When Sr4Sc2Co2O9 (Fmmm) is calculated with r²SCAN, the net magnetization is 0.00 μB/atom. When TaNbO5 (P2_1/m) is calculated with GGA-PBEsol, the hole effective mass m_h* harmonically averaged over directions is 2.315 mₑ. When Ga6Al2NP7 (Pm) is calculated with GFN1-xTB (tight binding) (remark: without LO-TO splitting), the highest phonon wavenumber at q = 0 (without LO–TO splitting) is 407 1/cm. When TiNb2CN2 (P3m1) (fixed HfNb2CN2 cell) is calculated with DFT-LDA, the D(E) averaged from about 0.2 eV below to about 0.2 eV above E_F is 0.475 states/eV per atom.